First-principles data

HfZrS$_2$Se$_2$ (space group Cm, monoclinic), +0.75% uniaxial strain along [001]
functional: PBE+D3(BJ)
mean atomic volume: 23 A^3/atom

tin carbide (space group P6$_3$mc, hexagonal), at 8 GPa
functional: HSE06@PBE
calculated minimum direct energy gap: 2.051 eV